Calculated properties

Calculations on H2 on the Ni-terminated (100) surface of δ-Ni2Si (axes b < a < c) bearing 5.7 SiCl species per nm² (1.05 nm² of surface per periodic cell) with rev-vdW-DF2 yield a shortest bond from adsorbate H to surface Ni of 1.65 Å and a H-H bond length within the adsorbate of 0.85 Å.